DFT results

When Ca2ZrO4(111) [Pbam, no. 55] is calculated with DFT (r2SCAN), the semilocal electron affinity is 0.90 eV and the semilocal ionisation energy is 5.31 eV.

We ran DFT (r2SCAN) on the (001) surface of Ca2PbSi3O9 [P-1] and found that its semilocal electron affinity is 1.72 eV and its semilocal ionisation energy is 6.66 eV.

We ran r2SCAN+rVV10 on orthorhombic Bi2S3(100) and found that its semilocal electron affinity is 4.18 eV and its semilocal ionisation energy is 5.78 eV.

We ran r2SCAN+rVV10 on the (001) surface of K3Zn2F7 [I4/mmm] and found that its semilocal electron affinity is 0.72 eV and its semilocal ionisation energy is 5.60 eV.

We ran r2SCAN+rVV10 on the (11-20) surface of rhombohedral BiAlO3 [R3c] (remark: a learned potential puts a cut that couldn't be used 0.36 J/m² lower) and found that its semilocal electron affinity is 3.00 eV and its semilocal ionisation energy is 6.43 eV.

We ran r2SCAN+rVV10 on the (100) surface of GeSiS3 [P21/c] and found that its semilocal electron affinity is 3.75 eV and its semilocal ionisation energy is 6.08 eV.

We ran r2SCAN+rVV10 on the (101) surface of tetragonal YOF [P4/nmm] and found that its semilocal electron affinity is 0.95 eV and its semilocal ionisation energy is 6.46 eV.

When the (100) surface of PbUO4 [Pbcm] is calculated with r2SCAN+rVV10, the semilocal electron affinity is 3.28 eV and the semilocal ionisation energy is 4.90 eV.

We ran r2SCAN+rVV10 on CdZn4Se5(1110) [I-4m2, no. 119] and found that its semilocal electron affinity is 4.33 eV and its semilocal ionisation energy is 5.91 eV.

When the (01-12) surface of PbZnF6 [R-3] is calculated with r2SCAN+rVV10, the semilocal electron affinity is 7.69 eV and the semilocal ionisation energy is 10.23 eV.

We ran r2SCAN+rVV10 on chalcopyrite-type CuInTe2(110) and found that its semilocal electron affinity is 4.14 eV and its semilocal ionisation energy is 4.78 eV.

We ran DFT (r2SCAN) on SrSm2Mo4O16(001) [C2/c, no. 15] (remark: 4f levels left out) and found that its semilocal electron affinity is 3.01 eV and its semilocal ionisation energy is 6.85 eV.

We ran r2SCAN+rVV10 on β-CrAsO4(100) (remark: about 1.4 eV more on a face of like energy; a learned potential puts a cut that couldn't be used 0.24 J/m² lower) and found that its semilocal electron affinity is 3.48 eV and its semilocal ionisation energy is 5.91 eV.

We ran r2SCAN+rVV10 on Sm2(SeO3)3(100) [P-1, no. 2] (remark: 4f levels left out) and found that its semilocal electron affinity is 2.69 eV and its semilocal ionisation energy is 6.96 eV.

When NaLiTe(100) [Pnma, no. 62] is calculated with r2SCAN+rVV10 (remark: about 0.9 eV more on a face of like energy), the semilocal electron affinity is 0.52 eV and the semilocal ionisation energy is 3.62 eV.

When Cd4MnSeS4(210) [I-4, no. 82] is calculated with r2SCAN+rVV10, the semilocal electron affinity is 4.59 eV and the semilocal ionisation energy is 5.72 eV.